Simulation summary

| crystal | case | method | remark | log₁₀ of the net reaction rate per surface site (s⁻¹) at 150 °C, side reactions ignored | log₁₀ of the net reaction rate per surface site (s⁻¹) at 250 °C, side reactions ignored | log₁₀ of the net reaction rate per surface site (s⁻¹) at 350 °C, side reactions ignored | log₁₀ of the net reaction rate per surface site (s⁻¹) at 450 °C, side reactions ignored |
|---|---|---|---|---|---|---|---|
| methylated amorphous SiO2 (a model of SiOCH), with 2.8 Si-CH3 and 1.4 OH per nm², carrying the product of O-H* + Ru(PhEt)(Et-chd) → O-Ru(PhEt)(Et-chd·H)* | reaction Ru(PhEt)(Et-chd·H)* + H2 → Ru(Et-chd·H)(H2)* + PhEt (with further changes of bonds), cell footprint 1.45 nm², gas pressure set to 10 Pa | transition-state theory on rev-vdW-DF2//r2SCAN+rVV10 | not checked against measurements; a lower path may exist; a structure isn't fully relaxed; an unconfirmed saddle; one patch of a glass that a learned potential made; other bonds change too; the saddle may be that of another motion; the slab may have a lower form; with estimated vibrations | -11.5 | -8.8 | -6.9 | -5.5 |